DFT results

Crystal & Space group & Case & Method & Remark & Result \\
\hline
Y5Co2Si & Fmmm, orthorhombic & zinc at the cobalt position (site 1 of 2), 1 in 8 & MS-B86bl & doubtful: it includes the strain energy of another functional's geometry & substitution energy -0.47 eV \\
ZrTiN2 & I41/amd & neutral Zr-on-Ti antisite, 32-atom cell, from the pure elements & HSE06 & doubtful: it includes the strain energy of another functional's geometry & defect formation energy -0.25 eV \\